Simulation summary

Crystal & System & Method & Remark & Result \\
\hline
CH3CH2CH adsorbed on Co/Si-terminated CoSi(100) & - & r2SCAN+rVV10//rev-vdW-DF2 & the same calculation in rev-vdW-DF2 missed its lab check; the slab's lower magnetic state isn't used & formation energy (against CH4(g) and H2(g)) 1.89 eV \\
molecular O$_{2}$ interstitial defect in amorphous InGaO (In/Ga = 1/5) & at a site beside a void where it rests at charge 0 as a triplet O2 molecule, with O bonded to no metal, and O bonded to Ga at 2.34 Å, Fermi level at the conduction band minimum, against O2 gas & hybrid DFT (HSE06) & a learned potential made the glass; not checked against measurements, and a related check on crystals missed; without dispersion; one site in one model & formation energy (charge 0) 1.22 eV; formation energy (charge -1) -0.21 eV; formation energy (charge -2) -0.92 eV \\
N on O's site in amorphous In-Ga-Zn oxide (In:Ga:Zn = 10:1:1) & at an O site originally bonded to In at 2.11 Å, In at 2.18 Å, In at 2.20 Å, In at 2.44 Å, Fermi level at the conduction band minimum, against ½N2 and ½O2 & DFT (r2SCAN) & a learned potential made the glass; not checked against measurements, and a related check on crystals missed; one site in one model & formation energy (charge +1) 4.46 eV; formation energy (charge -1) 4.49 eV \\
CH on Ni/Si-terminated NiSi(111) in the presence of preadsorbed silicon (7.8 × 10¹⁴ atoms/cm²) & 1.16 nm² cell & RPBE//rev-vdW-DF2 & the same calculation in rev-vdW-DF2 missed its lab check on clean surfaces; the surface itself rearranges & formation energy (against CH4(g) and H2(g)) 1.11 eV; change in adsorption energy from the clean surface (positive if weaker) -0.19 eV \\